Computed values

We ran HSE06 on r²SCAN geometries on a Ga atom (bonded to 4 O; 3.86 Å from the defect) at an O vacancy (charge 0; the missing O was bonded to 2 Ga and 1 Zn; nearest metals Ga at 1.5 Å, Ga at 1.5 Å, Zn at 2.3 Å, Ga at 2.9 Å and Ga at 3.3 Å) in non-crystalline Ga-Zn oxide of metal composition Ga:Zn = 2:1 (remark: such values missed their lab check; a learned potential made the glass) and found that its quadrupole interaction constant C_Q of the ⁷¹Ga nucleus is 15.8 MHz.
When a Ga atom (bonded to 4 O at 1.84 to 1.89 Å) in amorphous oxide with a metal composition of In:Ga:Zn = 1:4:1 (quenched, defect-free, sample ID 8) is calculated with DFT (r2SCAN) (remark: such values missed their lab check; a learned potential made the glass), the quadrupole interaction constant C_Q of the ⁷¹Ga nucleus is -17.5 MHz and the quadrupolar asymmetry parameter η_Q is 0.28.
We ran DFT (r2SCAN) on a Ga atom (bonded to 4 O at 1.79 to 1.87 Å) in a-Ga2O3 (quenched, defect-free, sample ID 7) (remark: such values missed their lab check; a learned potential made the glass) and found that its quadrupole interaction constant C_Q of the ⁷¹Ga nucleus is -19.1 MHz and its quadrupolar asymmetry parameter η_Q is 0.36.
When a Ga atom (bonded to 4 O; 3.97 Å from the defect) (the lower in coupling of 2 such) at an O vacancy (charge 0; the missing O was bonded to 3 Ga and 1 Zn; nearest metals Ga at 1.6 Å, Ga at 1.8 Å, Ga at 2.1 Å, Zn at 2.7 Å and Ga at 3.5 Å) in non-crystalline Ga-Zn oxide of metal composition Ga:Zn = 5:1 is calculated with HSE06 on r²SCAN geometries (remark: such values missed their lab check; a learned potential made the glass), the quadrupole interaction constant C_Q of the ⁷¹Ga nucleus is 22.1 MHz.
We ran DFT (r2SCAN) on a Ga atom (bonded to 4 O; 3.75 Å from the defect) at interstitial H (charge +1; as a hydroxyl; nearest metals Ga at 2.4 Å, Ga at 2.5 Å, In at 2.6 Å, Ga at 2.9 Å and In at 3.3 Å) in amorphous In-Ga oxide (In:Ga = 1:2) (remark: such values missed their lab check; a learned potential made the glass; includes a lasting rearrangement of the glass) and found that its quadrupole interaction constant C_Q of the ⁷¹Ga nucleus is -28.7 MHz and its quadrupolar asymmetry parameter η_Q is 0.77.
When a Ga atom (neighbours O at 1.82, 1.84, 1.85 and 1.87 Å; nearest metal In at 3.11 Å; 2.11 Å from the defect) at an O vacancy (charge +2; the missing O was bonded to 4 Ga; nearest metals Ga at 2.1 Å, Ga at 2.3 Å, Ga at 2.4 Å, Ga at 2.7 Å and Ga at 3.1 Å) in non-crystalline In-Ga oxide of metal composition In:Ga = 1:5 is calculated with LAK on r²SCAN geometries (remark: such values missed their lab check; a learned potential made the glass; includes a lasting rearrangement of the glass), the quadrupole interaction constant C_Q of the ⁷¹Ga nucleus is 21.3 MHz and the quadrupolar asymmetry parameter η_Q is 0.70.
We ran DFT (r2SCAN) on a Ga atom (bonded to 4 O; 3.66 Å from the defect) at interstitial H (charge -1; as a hydroxyl; nearest metals Ga at 2.5 Å, Zn at 2.6 Å, Zn at 2.7 Å, Ga at 2.7 Å and Ga at 3.6 Å) in non-crystalline Ga-Zn oxide of metal composition Ga:Zn = 1:1 (remark: such values missed their lab check; a learned potential made the glass; metals trap two of the electrons; includes a lasting rearrangement of the glass) and found that its quadrupole interaction constant C_Q of the ⁷¹Ga nucleus is 26.4 MHz and its quadrupolar asymmetry parameter η_Q is 0.54.
When a Ga atom (bonded to 4 O and 1 H; to 4 O without the defect; 1.72 Å from the defect) at an O vacancy holding one H (charge +1; as H on metal; the missing O was bonded to 1 In, 1 Ga and 1 Zn; nearest metals Ga at 1.8 Å, Zn at 1.9 Å, In at 2.3 Å, Ga at 3.2 Å and Ga at 3.5 Å) in amorphous oxide with a metal composition of In:Ga:Zn = 3:2:1 is calculated with HSE06 on r²SCAN geometries (remark: such values missed their lab check; a learned potential made the glass), the quadrupole interaction constant C_Q of the ⁷¹Ga nucleus is 15.5 MHz.